Computed values

Calculations on the C atom occupying a grain-boundary interstice in hcp Ru, asymmetric 86° boundary, (8 -9 1 5)/(4 -3 -1 -15) (site ranked 80 of 84 from the most stable by a learned potential, 0.97 solute atoms per nm²) with r²SCAN yield a minimum C-Ru distance of 1.83 Å, a Bader-analysis charge state of the carbon solute (negative = electrons gained) of -0.75 e and a carbon solute atomic volume from Voronoi tessellation of 9.3 Å3.